Crystal, Case, Method, Remark, Ru 3d5/2 XPS peak position on a Fermi-referenced binding-energy scale calibrated with one measured line [eV], ΔBE(Ru 3d5/2) vs. the substrate peak [eV]
"Ru(0001), with a quarter layer of O in hcp hollows (2×2)", "surface Ru atom (bonded to 9 Ru, and to Br of the adsorbate; 1.2 Å below the adsorbate-free surface's top heavy atom; one of 2 alike) beside intact adsorbed HfBr4, coverage 0.99 per nm²", PBEsol ΔSCF on r2SCAN+rVV10 geometries, "its lab check passed, but had no case like this; partly dissociated, with a bond stretched by over 18%; a bond of the surface opens", 279.63, -0.37